First-principles data

HfMg2Pd3 (P4/mmm) / DFT (r2SCAN) / average volume of magnesium atoms by Bader partitioning 5.8 Å^3 / average volume of hafnium atoms by Bader partitioning 13.3 Å^3 / average volume of palladium atoms by Bader partitioning 25.4 Å^3
Fe2GaInIr2Ti2 (P-4m2) / DFT (r2SCAN) / average volume of titanium atoms by Bader partitioning 9.5 Å^3 / average volume of iron atoms by Bader partitioning 13.1 Å^3 / average volume of iridium atoms by Bader partitioning 22.0 Å^3 / average volume of indium atoms by Bader partitioning 15.6 Å^3 / average volume of gallium atoms by Bader partitioning 12.2 Å^3
CrIr6W5 (Immm) / DFT (r2SCAN) / average volume of tungsten atoms by Bader partitioning 13.1 Å^3 / average volume of chromium atoms by Bader partitioning 9.6 Å^3 / average volume of iridium atoms by Bader partitioning 16.8 Å^3
filled skutterudite CaFe4P12 / DFT (r2SCAN) / average volume of calcium atoms by Bader partitioning 11.9 Å^3 / average volume of iron atoms by Bader partitioning 10.1 Å^3 / average volume of phosphorus atoms by Bader partitioning 15.3 Å^3
Ba2In4NiRh (Amm2) / DFT (r2SCAN) / average volume of barium atoms by Bader partitioning 28.1 Å^3 / average volume of nickel atoms by Bader partitioning 19.1 Å^3 / average volume of rhodium atoms by Bader partitioning 24.3 Å^3 / average volume of indium atoms by Bader partitioning 27.2 Å^3
Cs3La2NpS6 (C2/m) / r²SCAN+rVV10 / average volume of cesium atoms by Bader partitioning 37.3 Å^3 / average volume of lanthanum atoms by Bader partitioning 21.7 Å^3 / average volume of neptunium atoms by Bader partitioning 21.8 Å^3 / average volume of sulfur atoms by Bader partitioning 33.9 Å^3
Cs3Np3S8Zr (R-3m) / r²SCAN+rVV10 / average volume of cesium atoms by Bader partitioning 36.5 Å^3 / average volume of neptunium atoms by Bader partitioning 21.2 Å^3 / average volume of zirconium atoms by Bader partitioning 13.0 Å^3 / average volume of sulfur atoms by Bader partitioning 32.0 Å^3
BaAg2Te2 (P-1) / r²SCAN+rVV10 / average volume of silver atoms by Bader partitioning 22.7 Å^3 / average volume of barium atoms by Bader partitioning 28.8 Å^3 / average volume of tellurium atoms by Bader partitioning 39.2 Å^3
Sc2BiSe (R-3m) / DFT (r2SCAN) / average volume of scandium atoms by Bader partitioning 12.2 Å^3 / average volume of bismuth atoms by Bader partitioning 38.6 Å^3 / average volume of selenium atoms by Bader partitioning 31.2 Å^3
As22Ba13Si6Sn8 (I-42m) / r²SCAN+rVV10 / average volume of barium atoms by Bader partitioning 28.6 Å^3 / average volume of tin atoms by Bader partitioning 30.9 Å^3 / average volume of silicon atoms by Bader partitioning 12.7 Å^3 / average volume of arsenic atoms by Bader partitioning 33.3 Å^3
C12H13NO3S (P21) / r²SCAN+rVV10 / average volume of carbon atoms by Bader partitioning 9.3 Å^3 / average volume of hydrogen atoms by Bader partitioning 6.5 Å^3 / average volume of oxygen atoms by Bader partitioning 16.9 Å^3 / average volume of nitrogen atoms by Bader partitioning 13.7 Å^3 / average volume of sulfur atoms by Bader partitioning 26.5 Å^3
Ag4Al3GaLa2 (P-4m2) / DFT (r2SCAN) / average volume of lanthanum atoms by Bader partitioning 23.5 Å^3 / average volume of silver atoms by Bader partitioning 26.6 Å^3 / average volume of gallium atoms by Bader partitioning 18.9 Å^3 / average volume of aluminum atoms by Bader partitioning 13.7 Å^3
Dy3Ge13Rh4 (Pm-3n) / DFT (r2SCAN) / average volume of dysprosium atoms by Bader partitioning 15.9 Å^3 / average volume of rhodium atoms by Bader partitioning 18.1 Å^3 / average volume of germanium atoms by Bader partitioning 18.4 Å^3
BaVN3 (P21/m) / DFT (r2SCAN) / average volume of barium atoms by Bader partitioning 24.2 Å^3 / average volume of vanadium atoms by Bader partitioning 8.5 Å^3 / average volume of nitrogen atoms by Bader partitioning 14.4 Å^3
ScTi4Zn5 (P4/mmm) / DFT (r2SCAN) / average volume of scandium atoms by Bader partitioning 11.9 Å^3 / average volume of titanium atoms by Bader partitioning 12.2 Å^3 / average volume of zinc atoms by Bader partitioning 19.8 Å^3
BiCaO6Y2 (R3) / DFT (r2SCAN) / average volume of calcium atoms by Bader partitioning 12.2 Å^3 / average volume of yttrium atoms by Bader partitioning 12.9 Å^3 / average volume of bismuth atoms by Bader partitioning 16.6 Å^3 / average volume of oxygen atoms by Bader partitioning 15.7 Å^3